Simulation summary

RbGeH3 (P2_1/m); DFT-r2SCAN; formation energy: -0.2 eV/atom
SrLaIr2P2 (strontium lanthanum iridium phosphide) (P-3m1); PET-MAD-S 1.6 (machine-learned potential); formation energy: -1.2 eV/atom
SrCaW2O8 (strontium calcium tungsten oxide) (I-4); DFT-HSE06 (remark: doubtful: it includes the strain energy of another functional's geometry); formation energy: -2.7 eV/atom
intermetallic MgCu2Al3 (P4/mmm); DFT-HSE06 (remark: doubtful: it includes the strain energy of another functional's geometry); formation energy: -0.1 eV/atom